Computed values

- Mg3Zn2CdO6 (Pm): DFT (PBEsol) mixing enthalpy with respect to Pm MgZnO$_2$ and Pm MgCdO$_2$ 5.514 meV/atom